Simulation summary

rhombohedral PbSn(BO3)2 (space group R-3) / DFT (r2SCAN) / largest principal effective mass of holes 2.35 m_e / energy separation between the highest and second-highest valence bands at the VBM k-point 0.98 eV / closest approach in energy of the next band to the lowest conduction band in the vicinity of the CBM 1.59 eV / minimum VB1–VB2 splitting over states near the VBM 0.62 eV
BaAlSiBi (space group I4/mmm), wavelength: 555, thickness: 10 / DFT (r2SCAN) / b* component in CIE L*a*b* color space -8 / C* value in CIELAB colour space 8 / solar absorptivity of a planar surface 47 % / T_vis (daylight, 10 nm thick film) 39 % / width of the energy window where the principal components of Re ε differ in sign 0.61 eV / reflectance difference between polarizations at 555 nm 4 points